First-principles data

Crystal	Symmetry	Case	Theory	Remark	Mean lattice thermal conductivity in HSE06 at 600 K [W/(m K)]	Lattice thermal conductivity in its worst direction at 600 K by the Boltzmann equation in HSE06 [W/(m K)]	Ratio of the best direction's lattice thermal conductivity to the worst's at 600 K by the Boltzmann equation in HSE06
V2SiO5	Fddd	temperature: 600	Boltzmann equation in the hybrid HSE06	without scattering by spins	7.7	4.19	2.31